Simulation summary

H_i in a-In-Al-Zn-O (In:Al:Zn = 3:1:2) | HISS (remark: a learned potential made the glass; the activation energy is too high, to judge by measurements on In-Ga-Zn oxides) | σ_Em,LR over samples, from the deepest site, q = +1: 0.16 eV
H_i in a-In-Ga-Zn-O (In:Ga:Zn = 3:1:1) | HISS (remark: a learned potential made the glass; the activation energy is too high, to judge by measurements) | σ_Em,LR over samples, from the deepest site, q = +1: 0.10 eV